{"compound": "amorphous SiO2 of low density", "system": "one Kr atom, at one cell's bottleneck, in a ring of 9 Si and 9 O atoms, centred 2.58 Å from the nearest atom of the undisturbed glass, closest contact Kr to O 2.88 Å, at the transition state", "method": "r2SCAN+rVV10", "remark": "the glass is a bond-switching model", "Bader charge of Kr [e]": 0.02, "largest displacement of an atom of the glass [Å]": 0.32, "strain energy of the glass [eV]": 0.17}
{"compound": "InGaZnO4 (amorphous, quench rate = 270 K/ps)", "system": "O atom (bonded to 1 In, 1 Ga and 2 Zn at 1.94 to 2.25 Å), defect-free quenched configuration #2", "method": "HSE06 on r2SCAN geometries", "remark": "such values missed their lab check; a learned potential made the glass", "quadrupole coupling C_Q of ¹⁷O [MHz]": 3.28}